crystal	case	theory	vertical rise Δz of Si at 4.44 fs [Å]	vertical rise Δz of Si at 9.16 fs [Å]	vertical rise Δz of Si at 13.32 fs [Å]	vertical rise Δz of Si at 18.73 fs [Å]	vertical rise Δz of Si at 23.74 fs [Å]	vertical rise Δz of Si at 30.65 fs [Å]
Si3N4(10-10) (β), bare then modified, 2 N ⟶ 3 O at 0.8 nm⁻²	recoil ejection of Si from the surface, θ = 0° kick along the outward normal to Si, 22.26 eV, anchored by 3 Si-N and 1 Si-O bonds, 2.20 Å below the highest atom, 1.32 nm² cell, 0 K, single trajectory	r²SCAN molecular dynamics	0.54	1.07	1.52	2.06	2.50	3.03